Calculated properties

Mo<sub>2</sub>SbS<sub>2</sub> [P2<sub>1</sub>/m, #11], (10-1) surface plane, top layer Sb, then S; r²SCAN; surface energy 0.42 J/m2
zirconium aluminum carbide (Zr<sub>3</sub>Al<sub>4</sub>C<sub>6</sub>) [R-3m, #166], (10-11) surface plane, top layer C, then Zr and Al; r²SCAN; surface energy 2.59 J/m2
ZnAlCrS4 [Imma], (101) surface, ending in half a plane of Al over Zn; r²SCAN; surface energy 1.02 J/m2
hexagonal K<sub>2</sub>SiF<sub>6</sub> [P6<sub>3</sub>mc, #186], (21-30) surface plane, top layer F, then F, a half-occupied layer of F, a half-occupied layer of K, a half-occupied layer of F, F, KSi and F; r²SCAN; surface energy 0.33 J/m2